rev-vdW-DF2 run on reaction of adsorbed N,N'-diisopropylacetamidinate with adsorbed CH₃OH to give adsorbed N,N'-diisopropylacetamidine and adsorbed CH₃O on Co(0001), HiPr-amd: N,N'-diisopropylacetamidine, iPr-amd: N,N'-diisopropylacetamidinate (remark: not checked against measurements) finished: reaction energy with each species adsorbed separately = -0.44 eV
RPBE//rev-vdW-DF2 run on elementary step AlH(CH₃)₂* + * → Al(CH₃)₂* + H* on Al₃Ti(110) with Al termination (remark: this method puts whole depositions too far uphill) finished: reaction energy with each species adsorbed separately = 0.05 eV
r2SCAN+rVV10 run on amorphous SiO_x (x = 1.5) in a supercell of composition Si₄₄O₆₆, reaction Si-Si + HF → Si-F + H-Si of one molecule with one Si-Si bond, lowest among the bonds of this kind examined (remark: this method missed its lab check on reaction energies; the glass is a bond-switching model) finished: ΔEr with respect to the isolated gas molecule and the empty glass host (exothermic if < 0) = -1.96 eV
rev-vdW-DF2 run on reaction Ti(N(CH3)2)4* → Ti(N(CH3)2)3* + N(CH3)2* on Al-terminated γ-TiAl(110) (remark: this method puts whole depositions too far uphill) finished: reaction energy with each species adsorbed separately = -1.29 eV
optB88-vdW//rev-vdW-DF2 run on H₂* → 2 H* on Cu(111) (remark: not checked against measurements) finished: reaction energy with each species adsorbed separately = -0.27 eV
RPBE//rev-vdW-DF2 run on the reaction cyclo[C(CH2CH3)CH2CH2CH2CHCH]* → cyclo[C(CH2CH3)CH2CH2CHCHCH]* + H* on Ru(10-15) (remark: not checked against measurements) finished: reaction energy with each species adsorbed separately = -0.34 eV
rev-vdW-DF2//r2SCAN+rVV10 run on otherwise adsorbate-free Si₀.₂₅Ge₀.₇₅(001)-2×1, reaction H* + H* → H2(g) (recombinative desorption) at neighbouring atoms of two dimers in one row (Si-H and Si-H), 2.51 nm² surface cell (remark: not checked against measurements; one random arrangement of the alloy) finished: ΔE to the non-interacting products (reaction energy) = 1.51 eV, E_rxn, adsorbed final state, no desorption = 1.45 eV, desorption energy of the gaseous product = 0.06 eV
HSE06-D3(BJ)//r2SCAN+rVV10 run on Si0.5Ge0.5(100)-(2×1), with one F on each dimer atom, etch step (*Ge)2(*GeF)SiF + H(g) → (*Ge)(*GeF)SiHF + *Ge• (H• breaking the Si-Ge back bond, from the Si side), at a site with one Si that starts bonded to F at 1.59, Ge at 2.38, Ge at 2.38 and Ge at 2.46 Å, whose 2.38 Å bond breaks, 1.22 nm² cell (remark: not checked against measurements; one random arrangement of the alloy) finished: energy of reaction (infinitely separated reactants to product) = -1.20 eV, reaction energy E_rxn of product formation at the best site located, referenced to infinitely separated reactants = -1.25 eV